{"compound": "monoclinic perovskite bismuth manganite", "space_group": "C2/c, No. 15", "system": "double counting: following, kelvin: 600", "method": "PBEsol+DMFT at 600 K", "proportion of states on the magnetic ions at that gap's poorer edge [%]": 67}
{"compound": "FeAl2I8", "space_group": "C2/m, No. 12", "method": "PBEsol+DMFT at 600 K", "proportion of states on the magnetic ions at that gap's poorer edge [%]": 7}
{"compound": "KCrP2Se7", "space_group": "C2, No. 5", "system": "double counting: following, kelvin: 600", "method": "PBEsol+DMFT at 600 K", "proportion of states on the magnetic ions at that gap's poorer edge [%]": 26}
{"compound": "Cd3MnS4", "space_group": "P-43m, No. 215", "method": "PBEsol+DMFT at 600 K", "proportion of states on the magnetic ions at that gap's poorer edge [%]": 0.0}
{"compound": "orthorhombic lanthanum manganite", "system": "double counting: following, kelvin: 600", "method": "PBEsol+DMFT at 600 K", "proportion of states on the magnetic ions at that gap's poorer edge [%]": 0.0}
{"compound": "vanadium sesquioxide (V2O3)", "space_group": "C2/c, No. 15", "system": "double counting: following, kelvin: 600", "method": "PBEsol+DMFT at 600 K", "proportion of states on the magnetic ions at that gap's poorer edge [%]": 0.0}
{"compound": "K2CoTe2", "space_group": "Ibam", "system": "double counting: following, kelvin: 600", "method": "PBEsol+DMFT at 600 K", "proportion of states on the magnetic ions at that gap's poorer edge [%]": 58}
{"compound": "Ba2FeRuO6", "space_group": "I4/mmm, No. 139", "system": "double counting: following, kelvin: 600", "method": "PBEsol+DMFT at 600 K", "proportion of states on the magnetic ions at that gap's poorer edge [%]": 14}
{"compound": "CdCr2Te4", "space_group": "Fd-3m, No. 227", "system": "double counting: following, kelvin: 600", "method": "PBEsol+DMFT at 600 K", "proportion of states on the magnetic ions at that gap's poorer edge [%]": 12}
{"compound": "FeI2", "space_group": "C2/m", "system": "double counting: following, kelvin: 600", "method": "PBEsol+DMFT at 600 K", "proportion of states on the magnetic ions at that gap's poorer edge [%]": 84}
{"compound": "spinel mercury chromium sulfide", "system": "double counting: following, kelvin: 600", "method": "PBEsol+DMFT at 600 K", "proportion of states on the magnetic ions at that gap's poorer edge [%]": 58}
{"compound": "Na3CrO4", "space_group": "I-42m, No. 121", "system": "double counting: following, kelvin: 600", "method": "PBEsol+DMFT at 600 K", "proportion of states on the magnetic ions at that gap's poorer edge [%]": 0.0}